Relaxed structures from a DFT study of BF3 adsorbed on bare Ti(0001)

They can include metastable forms and reference structures, such as a clean host or a free molecule. Learned potentials proposed many of the starting structures, and made any amorphous part.

A slab (BF3Ti64, net moment 1.5 μB), relaxed in r2SCAN+rVV10 with the first 32 atoms held:
68
Lattice="11.7103 0 0 -5.8552 10.1414 0 0 0 24" pbc="T T F"
Ti 0 1.69 5
Ti 2.928 1.69 5
Ti 5.855 1.69 5
Ti 8.783 1.69 5
Ti -1.464 4.226 5
Ti 1.464 4.226 5
Ti 4.391 4.226 5
Ti 7.319 4.226 5
Ti -2.928 6.761 5
Ti 0 6.761 5
Ti 2.928 6.761 5
Ti 5.855 6.761 5
Ti -4.391 9.296 5
Ti -1.464 9.296 5
Ti 1.464 9.296 5
Ti 4.391 9.296 5
Ti 1.464 0.845 7.313
Ti 4.391 0.845 7.313
Ti 7.319 0.845 7.313
Ti 10.246 0.845 7.313
Ti 0 3.381 7.313
Ti 2.928 3.381 7.313
Ti 5.855 3.381 7.313
Ti 8.783 3.381 7.313
Ti -1.464 5.916 7.313
Ti 1.464 5.916 7.313
Ti 4.391 5.916 7.313
Ti 7.319 5.916 7.313
Ti -2.928 8.451 7.313
Ti 0 8.451 7.313
Ti 2.928 8.451 7.313
Ti 5.855 8.451 7.313
Ti -1.468 4.251 9.736
Ti 1.479 4.25 9.735
Ti -2.904 6.733 9.735
Ti 2.914 6.737 9.735
Ti -1.427 9.29 9.735
Ti 1.441 9.287 9.735
Ti 0.006 1.649 9.799
Ti 2.87 1.651 9.775
Ti 5.857 1.73 9.77
Ti 8.847 1.654 9.775
Ti 4.431 4.202 9.772
Ti 7.286 4.204 9.771
Ti 0.003 6.758 9.78
Ti 5.861 6.83 9.775
Ti -4.423 9.316 9.799
Ti 4.429 9.311 9.798
Ti 4.386 0.842 11.921
Ti 7.326 0.842 11.919
Ti 0.003 3.389 11.889
Ti 2.924 3.374 11.92
Ti 8.789 3.377 11.92
Ti 4.395 5.922 11.919
Ti 7.32 5.921 11.921
Ti -2.918 8.446 11.886
Ti 2.921 8.446 11.89
Ti 5.857 3.38 12.028
Ti -1.461 5.915 11.975
Ti 1.467 5.914 11.973
Ti 0.003 8.45 11.974
Ti 1.446 0.834 12.146
Ti 10.269 0.834 12.141
Ti 5.856 8.475 12.143
B 11.709 -0.001 13.878
F 1.165 0.672 14.325
F 10.544 0.672 14.326
F 5.855 8.795 14.325

A slab (BF3Ti64, net moment 1.5 μB), relaxed in r2SCAN+rVV10 with the first 32 atoms held:
68
Lattice="11.7103 0 0 -5.8552 10.1414 0 0 0 24" pbc="T T F"
Ti 0 1.69 5
Ti 2.928 1.69 5
Ti 5.855 1.69 5
Ti 8.783 1.69 5
Ti -1.464 4.226 5
Ti 1.464 4.226 5
Ti 4.391 4.226 5
Ti 7.319 4.226 5
Ti -2.928 6.761 5
Ti 0 6.761 5
Ti 2.928 6.761 5
Ti 5.855 6.761 5
Ti -4.391 9.296 5
Ti -1.464 9.296 5
Ti 1.464 9.296 5
Ti 4.391 9.296 5
Ti 1.464 0.845 7.313
Ti 4.391 0.845 7.313
Ti 7.319 0.845 7.313
Ti 10.246 0.845 7.313
Ti 0 3.381 7.313
Ti 2.928 3.381 7.313
Ti 5.855 3.381 7.313
Ti 8.783 3.381 7.313
Ti -1.464 5.916 7.313
Ti 1.464 5.916 7.313
Ti 4.391 5.916 7.313
Ti 7.319 5.916 7.313
Ti -2.928 8.451 7.313
Ti 0 8.451 7.313
Ti 2.928 8.451 7.313
Ti 5.855 8.451 7.313
Ti 1.459 4.252 9.735
Ti 4.408 4.251 9.735
Ti 0.024 6.734 9.735
Ti 5.842 6.737 9.735
Ti 1.5 9.289 9.735
Ti 4.368 9.287 9.736
Ti 2.933 1.648 9.799
Ti 0.065 1.655 9.774
Ti 5.798 1.653 9.775
Ti 8.786 1.73 9.77
Ti -1.496 4.203 9.77
Ti 7.359 4.202 9.772
Ti -2.922 6.829 9.776
Ti 2.932 6.759 9.78
Ti -4.354 9.313 9.798
Ti -1.494 9.315 9.799
Ti 7.315 0.843 11.92
Ti 10.255 0.843 11.919
Ti 0.006 3.376 11.92
Ti 2.931 3.389 11.887
Ti 5.852 3.375 11.921
Ti -1.462 5.92 11.921
Ti 7.322 5.921 11.92
Ti 0.01 8.445 11.888
Ti 5.85 8.445 11.89
Ti 8.785 3.38 12.028
Ti 1.466 5.916 11.975
Ti 4.395 5.915 11.973
Ti 2.93 8.451 11.975
Ti 1.484 0.834 12.142
Ti 4.373 0.833 12.145
Ti -2.926 8.476 12.141
B -2.928 10.139 13.877
F 1.762 0.671 14.324
F 4.093 0.672 14.324
F -2.928 8.793 14.324

A slab (BF3Ti64, net moment 4 μB), relaxed in r2SCAN+rVV10 with the first 32 atoms held:
68
Lattice="11.7103 0 0 -5.8552 10.1414 0 0 0 24" pbc="T T F"
Ti 0 1.69 5
Ti 2.928 1.69 5
Ti 5.855 1.69 5
Ti 8.783 1.69 5
Ti -1.464 4.226 5
Ti 1.464 4.226 5
Ti 4.391 4.226 5
Ti 7.319 4.226 5
Ti -2.928 6.761 5
Ti 0 6.761 5
Ti 2.928 6.761 5
Ti 5.855 6.761 5
Ti -4.391 9.296 5
Ti -1.464 9.296 5
Ti 1.464 9.296 5
Ti 4.391 9.296 5
Ti 1.464 0.845 7.313
Ti 4.391 0.845 7.313
Ti 7.319 0.845 7.313
Ti 10.246 0.845 7.313
Ti 0 3.381 7.313
Ti 2.928 3.381 7.313
Ti 5.855 3.381 7.313
Ti 8.783 3.381 7.313
Ti -1.464 5.916 7.313
Ti 1.464 5.916 7.313
Ti 4.391 5.916 7.313
Ti 7.319 5.916 7.313
Ti -2.928 8.451 7.313
Ti 0 8.451 7.313
Ti 2.928 8.451 7.313
Ti 5.855 8.451 7.313
Ti 5.85 1.646 9.709
Ti 8.757 1.686 9.739
Ti 4.357 4.248 9.738
Ti -0.019 6.77 9.746
Ti -4.411 9.293 9.736
Ti 0.011 1.72 9.793
Ti 2.996 1.686 9.835
Ti -1.411 4.214 9.792
Ti 1.472 4.169 9.788
Ti 7.329 4.218 9.755
Ti -2.915 6.726 9.778
Ti 5.882 6.74 9.775
Ti 2.957 6.785 9.756
Ti -1.467 9.324 9.758
Ti 1.499 9.298 9.783
Ti 4.404 9.276 9.753
Ti 10.202 0.828 11.907
Ti 5.788 3.312 11.89
Ti 8.805 3.383 11.943
Ti 1.475 5.937 11.888
Ti -2.932 8.461 11.902
Ti 0.004 8.453 11.935
Ti 1.463 0.828 11.96
Ti 7.281 0.905 11.989
Ti 2.97 3.397 12.035
Ti -1.446 5.905 11.983
Ti 4.408 5.899 11.964
Ti 7.315 5.888 11.978
Ti 5.857 8.443 11.957
Ti 2.94 8.459 11.983
Ti 4.501 0.857 12.086
Ti 0.029 3.378 12.053
F 1.524 2.48 13.218
B 5.099 2.23 13.832
F 4.309 1.122 14.253
F 5.546 2.927 14.877

A slab (BF3Ti64, net moment 14.7 μB), relaxed in rev-vdW-DF2 with the first 32 atoms held:
68
Lattice="11.6682 0 0 -5.8341 10.1049 0 0 0 23.9136" pbc="T T F"
Ti 0 1.684 4.982
Ti 2.917 1.684 4.982
Ti 5.834 1.684 4.982
Ti 8.751 1.684 4.982
Ti -1.459 4.211 4.982
Ti 1.459 4.211 4.982
Ti 4.375 4.211 4.982
Ti 7.293 4.211 4.982
Ti -2.917 6.737 4.982
Ti 0 6.737 4.982
Ti 2.917 6.737 4.982
Ti 5.834 6.737 4.982
Ti -4.375 9.262 4.982
Ti -1.459 9.262 4.982
Ti 1.459 9.262 4.982
Ti 4.375 9.262 4.982
Ti 1.459 0.842 7.287
Ti 4.375 0.842 7.287
Ti 7.293 0.842 7.287
Ti 10.209 0.842 7.287
Ti 0 3.369 7.287
Ti 2.918 3.369 7.287
Ti 5.834 3.369 7.287
Ti 8.751 3.369 7.287
Ti -1.459 5.895 7.287
Ti 1.459 5.895 7.287
Ti 4.375 5.895 7.287
Ti 7.293 5.895 7.287
Ti -2.917 8.421 7.287
Ti 0 8.421 7.287
Ti 2.918 8.421 7.287
Ti 5.834 8.421 7.287
Ti -1.48 4.265 9.649
Ti 1.465 4.264 9.645
Ti -2.893 6.7 9.646
Ti 2.873 6.706 9.645
Ti -1.414 9.261 9.646
Ti 1.402 9.254 9.648
Ti -0.007 1.639 9.712
Ti 2.811 1.633 9.701
Ti 8.836 1.636 9.703
Ti 5.824 1.764 9.667
Ti 4.43 4.179 9.666
Ti 7.219 4.179 9.668
Ti -0.018 6.746 9.705
Ti 5.826 6.853 9.701
Ti -4.431 9.296 9.712
Ti 4.41 9.291 9.712
Ti 0.003 3.359 11.745
Ti -2.923 8.425 11.739
Ti 2.927 8.424 11.746
Ti 4.375 0.848 11.773
Ti 7.288 0.845 11.773
Ti 2.918 3.367 11.771
Ti 8.746 3.371 11.774
Ti 4.377 5.894 11.77
Ti 7.289 5.892 11.774
Ti 5.834 3.369 11.935
Ti -1.454 5.901 11.881
Ti 1.444 5.904 11.867
Ti -0.002 8.415 11.88
Ti 1.451 0.834 12.122
Ti 10.226 0.834 12.111
Ti 5.838 8.433 12.119
B 11.664 0.001 13.845
F 1.173 0.681 14.289
F 10.487 0.681 14.285
F 5.831 8.747 14.288

A slab (BF3Ti64, net moment 4.3 μB), relaxed in vdW-DF2 with the first 32 atoms held:
68
Lattice="11.8977 0 0 -5.9488 10.3037 0 0 0 24.384" pbc="T T F"
Ti 0 1.717 5.08
Ti 2.975 1.717 5.08
Ti 5.949 1.717 5.08
Ti 8.924 1.717 5.08
Ti -1.487 4.294 5.08
Ti 1.487 4.294 5.08
Ti 4.461 4.294 5.08
Ti 7.436 4.294 5.08
Ti -2.975 6.869 5.08
Ti 0 6.869 5.08
Ti 2.975 6.869 5.08
Ti 5.949 6.869 5.08
Ti -4.461 9.445 5.08
Ti -1.487 9.445 5.08
Ti 1.487 9.445 5.08
Ti 4.461 9.445 5.08
Ti 1.487 0.859 7.43
Ti 4.461 0.859 7.43
Ti 7.436 0.859 7.43
Ti 10.41 0.859 7.43
Ti 0 3.435 7.43
Ti 2.975 3.435 7.43
Ti 5.949 3.435 7.43
Ti 8.924 3.435 7.43
Ti -1.487 6.011 7.43
Ti 1.487 6.011 7.43
Ti 4.461 6.011 7.43
Ti 7.436 6.011 7.43
Ti -2.975 8.586 7.43
Ti 0 8.586 7.43
Ti 2.975 8.586 7.43
Ti 5.949 8.586 7.43
Ti -1.506 4.34 9.839
Ti 1.495 4.339 9.831
Ti -2.954 6.837 9.833
Ti 2.938 6.841 9.832
Ti -1.448 9.443 9.833
Ti 1.439 9.438 9.838
Ti -0.004 1.675 9.907
Ti 2.882 1.671 9.893
Ti 9 1.675 9.894
Ti 5.941 1.784 9.851
Ti 4.51 4.265 9.851
Ti 7.374 4.266 9.851
Ti -0.015 6.877 9.891
Ti 5.944 6.972 9.893
Ti -4.51 9.474 9.908
Ti 4.495 9.469 9.906
Ti 4.468 0.859 12.009
Ti 7.431 0.86 12.012
Ti 0.008 3.438 11.979
Ti 2.975 3.436 12.007
Ti 8.919 3.439 12.013
Ti 4.46 6.009 12.006
Ti 7.441 6.004 12.01
Ti -2.966 8.582 11.976
Ti 2.976 8.579 11.98
Ti 5.953 3.433 12.135
Ti -1.482 6.016 12.104
Ti 1.478 6.017 12.089
Ti -0.001 8.581 12.103
Ti 1.489 0.853 12.337
Ti 10.424 0.852 12.321
Ti 5.955 8.59 12.334
B 11.894 0.001 14.105
F 1.185 0.685 14.562
F 10.708 0.686 14.562
F 5.948 8.933 14.561

A slab (BF3Ti64, net moment 10.8 μB), relaxed in rev-vdW-DF2 with the first 32 atoms held:
68
Lattice="11.6682 0 0 -5.8341 10.1049 0 0 0 23.9136" pbc="T T F"
Ti 0 1.684 4.982
Ti 2.917 1.684 4.982
Ti 5.834 1.684 4.982
Ti 8.751 1.684 4.982
Ti -1.459 4.211 4.982
Ti 1.459 4.211 4.982
Ti 4.375 4.211 4.982
Ti 7.293 4.211 4.982
Ti -2.917 6.737 4.982
Ti 0 6.737 4.982
Ti 2.917 6.737 4.982
Ti 5.834 6.737 4.982
Ti -4.375 9.262 4.982
Ti -1.459 9.262 4.982
Ti 1.459 9.262 4.982
Ti 4.375 9.262 4.982
Ti 1.459 0.842 7.287
Ti 4.375 0.842 7.287
Ti 7.293 0.842 7.287
Ti 10.209 0.842 7.287
Ti 0 3.369 7.287
Ti 2.918 3.369 7.287
Ti 5.834 3.369 7.287
Ti 8.751 3.369 7.287
Ti -1.459 5.895 7.287
Ti 1.459 5.895 7.287
Ti 4.375 5.895 7.287
Ti 7.293 5.895 7.287
Ti -2.917 8.421 7.287
Ti 0 8.421 7.287
Ti 2.918 8.421 7.287
Ti 5.834 8.421 7.287
Ti 5.826 1.601 9.632
Ti 4.28 4.288 9.643
Ti -0.036 6.755 9.65
Ti -4.403 9.249 9.638
Ti 0.006 1.73 9.71
Ti 8.687 1.732 9.667
Ti 1.436 4.146 9.704
Ti -1.419 4.193 9.67
Ti 7.357 4.246 9.665
Ti -2.927 6.738 9.662
Ti 5.851 6.683 9.695
Ti 2.938 6.818 9.67
Ti 4.37 9.242 9.667
Ti -1.518 9.302 9.688
Ti 1.527 9.296 9.687
Ti 3.005 1.712 9.788
Ti 5.754 3.317 11.714
Ti 1.463 0.799 11.828
Ti 10.156 0.821 11.773
Ti -1.454 5.879 11.817
Ti 1.478 5.922 11.75
Ti -2.938 8.423 11.802
Ti 5.839 8.424 11.82
Ti 0.034 8.454 11.771
Ti 7.257 0.896 11.891
Ti -0.008 3.38 11.942
Ti 2.971 3.407 11.943
Ti 8.81 3.385 11.861
Ti 4.351 5.901 11.858
Ti 7.313 5.896 11.862
Ti 2.926 8.452 11.901
Ti 4.536 0.823 12.07
F 1.498 2.463 13.097
B 5.124 2.339 13.727
F 4.366 1.189 14.179
F 5.547 3.056 14.778

A slab (BF3Ti64, net moment 3.7 μB), relaxed in vdW-DF2 with the first 32 atoms held:
68
Lattice="11.8977 0 0 -5.9488 10.3037 0 0 0 24.384" pbc="T T F"
Ti 0 1.717 5.08
Ti 2.975 1.717 5.08
Ti 5.949 1.717 5.08
Ti 8.924 1.717 5.08
Ti -1.487 4.294 5.08
Ti 1.487 4.294 5.08
Ti 4.461 4.294 5.08
Ti 7.436 4.294 5.08
Ti -2.975 6.869 5.08
Ti 0 6.869 5.08
Ti 2.975 6.869 5.08
Ti 5.949 6.869 5.08
Ti -4.461 9.445 5.08
Ti -1.487 9.445 5.08
Ti 1.487 9.445 5.08
Ti 4.461 9.445 5.08
Ti 1.487 0.859 7.43
Ti 4.461 0.859 7.43
Ti 7.436 0.859 7.43
Ti 10.41 0.859 7.43
Ti 0 3.435 7.43
Ti 2.975 3.435 7.43
Ti 5.949 3.435 7.43
Ti 8.924 3.435 7.43
Ti -1.487 6.011 7.43
Ti 1.487 6.011 7.43
Ti 4.461 6.011 7.43
Ti 7.436 6.011 7.43
Ti -2.975 8.586 7.43
Ti 0 8.586 7.43
Ti 2.975 8.586 7.43
Ti 5.949 8.586 7.43
Ti 5.939 1.652 9.829
Ti -1.46 4.285 9.85
Ti 4.394 4.354 9.839
Ti -0.038 6.882 9.841
Ti -4.489 9.435 9.828
Ti 0.009 1.758 9.903
Ti 8.876 1.754 9.855
Ti 1.468 4.243 9.893
Ti 7.473 4.308 9.861
Ti 5.963 6.835 9.877
Ti -2.977 6.859 9.852
Ti 2.993 6.931 9.857
Ti 4.456 9.425 9.858
Ti -1.529 9.484 9.88
Ti 1.541 9.461 9.865
Ti 3.046 1.733 9.986
Ti 10.36 0.834 12.017
Ti 5.862 3.368 12
Ti 1.5 6.047 11.996
Ti -2.999 8.589 12.026
Ti 0.031 8.61 12.014
Ti 1.479 0.805 12.076
Ti 7.41 0.886 12.1
Ti 8.982 3.45 12.081
Ti -1.484 5.99 12.057
Ti 4.444 6.016 12.08
Ti 7.448 6.009 12.078
Ti 2.981 8.611 12.117
Ti 5.957 8.593 12.059
Ti -0.022 3.456 12.159
Ti 3.019 3.486 12.166
Ti 4.618 0.838 12.297
F 1.513 2.523 13.344
B 5.212 2.341 14.034
F 4.454 1.178 14.478
F 5.632 3.062 15.094
